Computed values

We ran r²SCAN on interstitial oxygen in amorphous indium zinc oxide (In:Zn = 2:1) (at a site where it rests at charge 0 as a peroxide ion, with O bonded to In at 2.18 Å, In at 2.28 Å, In at 2.38 Å, In at 2.59 Å, and O bonded to In at 2.23 Å, In at 2.33 Å, In at 2.49 Å) (remark: a learned potential made the glass; not checked against measurements, and a related check on crystals missed; a single hole may be bound too weakly; one site in one model; a lower form of another sort isn't counted) and found that its effective correlation energy U is -0.42 eV.
When a Ga atom (bonded to 5 O; 3.05 Å from the defect) at interstitial H (charge +1; as a hydroxyl; nearest metals Ga at 2.4 Å, Ga at 2.7 Å, In at 2.7 Å, Zn at 2.8 Å and Ga at 2.9 Å) in amorphous multicomponent oxide with In, Ga and Zn cations in a mole ratio of 2:3:1 is calculated with r²SCAN (remark: such values missed their lab check; a learned potential made the glass), the quadrupole coupling C_Q of ⁷¹Ga is 19.3 MHz and the field-gradient asymmetry η is 0.04.
We ran B2GP-PLYP-D3(BJ)//ωB97X-D3(BJ) on the gas-phase dissociative ionization e⁻ + ScOF → ScF + O⁺ + 2 e⁻ (remark: not checked against measurements) and found that its thermochemical threshold energy at 0 K is 20.42 eV.
When the gas-phase reaction SiH2Me2 → SiHMe + CH4 is calculated with PBE0-D3(BJ), the magnitude of the transition state's imaginary frequency is 1221 cm-1, the Si-H distance in the transition state (breaking bond) is 1.518 Å, the Si-C distance in the transition state (breaking bond) is 2.235 Å and the C-H distance in the transition state (forming bond) is 1.496 Å.
We ran B2GP-PLYP-D3(BJ)//ωB97X-D3(BJ) on the gas-phase ion-pair formation e⁻ + NtBu → tBu⁻ + N⁺ + e⁻ (parent molecule: tert-butylnitrene) (remark: not checked against measurements) and found that its thermochemical threshold energy at 0 K is 17.61 eV.
We ran HSE on H_i in a-In-Ga-Zn-O (In:Ga:Zn = 3:1:2) (simulation cell of 168 atoms, sample ID 1, Fermi level at the conduction band bottom, energies vs. ½H2) (remark: a learned potential made the glass; not checked against measurements) and found that its formation energy at the most stable site (charge +1) is -1.35 eV, its formation energy at the most stable site (charge -1, counting only the hydride at -1) is 0.91 eV and its formation energy at the most stable site (charge -1, as a hydroxyl beside two trapped electrons) is 0.67 eV.
We ran r²SCAN on an O atom (neighbours Ga at 1.87 Å (which has 5 O), Zn at 1.91 Å (4 O), In at 2.05 Å (5 O); 2.52 Å from the defect) at interstitial H (charge 0; as H on metal; nearest metals Zn at 1.8 Å, Ga at 2.7 Å, Zn at 2.8 Å, Ga at 3.1 Å and Ga at 3.2 Å) in amorphous InGaZnO4 (cooled at 3 K/ps) (remark: a learned potential made the glass; this form is never the stable one in HSE06) and found that its net s spin on the atom (in its PAW sphere) is 0.003 electrons and its net p spin on the atom (in its PAW sphere) is 0.054 electrons.
We ran HSE06 on r2SCAN+rVV10 geometries on the 180° domain wall on the (31-40) plane in wurtzite GaN (array of kinks spaced 3.5 cells apart on an IDB*, wall moves as the kinks move, +2% equibiaxial strain in the (0001) plane) (remark: not checked against measurements) and found that its wall energy is 306.9 mJ/m² and its barrier for the whole wall to move one step is 132.5 mJ/m².